compound, symmetry, system, functional, result
tetragonal Fe3Ti2Zr, P4/mmm, -, PBEsol, lattice constant a 2.982 Å; lattice constant c 9.012 Å; density 7.348 g/cm³; mean distance to the nearest neighbour 2.563 Å; shortest distance between two atoms 2.537 Å
Sr3Au2Rh2Ge4, C2/m, "Ag substituting for Rh, 1 in 6", r²SCAN, lattice constant a 6.254 Å; lattice constant b 25.44 Å; lattice constant c 4.377 Å; mean distance from the doped site to its 4 nearest neighbours 2.584 Å; change in volume per atom 1.692 %